SnSiGeSe6 in No. 5; GGA-PBEsol (remark: doubtful); hole eff. mass (directional harmonic avg.): 0.734 m₀
NbVMoSi in No. 40; HSE06 hybrid DFT; formation energy: -0.49 eV per atom
Co2WSi3 in No. 115, neutral Co-on-Si antisite defect (site 2 of 3), 24-site supercell; mTASK (remark: doubtful: the moment doesn't fit the electron count, so bands are partly filled on this k-mesh); net μ_spin per cell: 3.273 μB; maximum local spin moment: 2.218 μB
Sc3InAl2N6 in Pmmm, neutral Sc-on-In antisite, 48-atom cell; HSE06 hybrid DFT; calculated widest band gap in the vicinity of the Fermi level: 1.849 eV; calculated HOMO-LUMO gap: 1.849 eV
In4GaAl2As7 in No. 8, Sb substituting for As (site 3 of 7), 1 out of 21; HSE06 hybrid DFT; calculated widest band gap in the vicinity of the Fermi level: 1.025 eV; calculated HOMO-LUMO gap: 1.025 eV
In2Ga2STe3 in No. 160, (11-20) facet, d_slab = 4.1 Å; HSE06 hybrid DFT; calculated min. direct gap: 1.096 eV
Y4MnGe8 in No. 25, neutral Y vacancy defect (site 3 of 4), pure-element reservoirs, 26-atom supercell; r2SCAN meta-GGA (remark: doubtful); E_f: 4.67 eV
Fe2NiGa in No. 123, neutral Ga vacancy defect, pure-element reservoirs, 32-atom supercell; GAM (remark: doubtful: it includes the strain energy of another functional's geometry); E_f: 3.42 eV
Zr2Nb3Fe in R-3m, Mo substituting for Fe, 1 in 4; HSE06 hybrid DFT; DOS within ~0.4 eV of EF: 0.770 states/eV per atom
Hf3Zr2S4Se6, Bi substituting for Hf (next to 6 Se) in a sheet, 1 out of 6; GGA-PBEsol (remark: doubtful); net μ_spin per cell: 0.237 μB; maximum local spin moment: 0.030 μB
MgAl2GeO6 in C2/c, Au substituting for Mg, 1 in 4; TM; net μ_spin per cell: 1 μB; maximum local spin moment: 0.510 μB
Hg2SeTe in No. 160; LC-ωPBE; calculated widest band gap in the vicinity of the Fermi level: 3.608 eV; calculated HOMO-LUMO gap: 3.608 eV
MnAl3 in No. 139, Pb substituting for Al (site 1 of 2), 1 out of 27; r2SCAN meta-GGA (remark: doubtful: the average over energy may be far from the value at the Fermi level itself, and can even change the other way); DOS within ~0.4 eV of EF: 0.350 states/eV per atom; near-EF spin polarization: 20.78 %
monoclinic tungstia in No. 14, Sc substituting for W (site 1 of 2), 1 out of 8; GGA-PBEsol; substitutional energy: 3.43 eV
calcium monoaluminate (CaAl2O4) in No. 11; GGA-PBEsol; formation energy: -3.17 eV per atom [experiment: CaAl2O4 (P21/c): formation enthalpy = -2326.3 kJ/mol, or -3.4444 eV/atom (298.15 K)]
1T-VSe2 in P-3m1, Sn substituting for Se, 1 in 18; rVV10; DOS within ~0.4 eV of EF: 0.686 states/eV per atom; near-EF spin polarization: 7.56 %; net μ_spin per cell: 4.826 μB; maximum local spin moment: 1.158 μB